First-principles data

Q: What does ωB97M-V//PBE0-D3(BJ) give for the gas-phase reaction Ni(acac)2 + HF → NiF(acac) + Hacac (acac: acetylacetonato) (remark: not checked against measurements; unsure, as CCSD(T) disagrees; spin-contaminated; a ground state's spin is unsure)?
A: The enthalpy of reaction at 298 K is 75.1 kJ/mol, the reaction free energy at 298 K and 1 bar is 48 kJ/mol, the reaction free energy at 500 K and 1 bar is 28 kJ/mol and the reaction free energy at 700 K and 1 bar is 10 kJ/mol.

Q: What does PW6B95-D3(BJ)//ωB97X-D3(BJ) give for the gas-phase ligand exchange RuF5 + AlH3 → RuHF4 + AlH2F (remark: not checked against measurements)?
A: The ΔH_rxn at 298 K is -273.9 kJ/mol.

Q: What does PBE0-D3(BJ) give for the gas-phase reaction Ti(OtBu)4 + HF → TiF(OtBu)3 + tBuOH (remark: not checked against measurements)?
A: The enthalpy of reaction at 298 K is -39.3 kJ/mol and the ΔS of reaction at T = 298 K and p = 1 bar is 30 J/(mol K).

Task: estimate the rev-vdW-DF2//PBE0-D3(BJ) result for the gas-phase reaction MoOF4 → MoF4 + O (remark: not checked against measurements).
Answer: enthalpy of reaction at 298 K 676.2 kJ/mol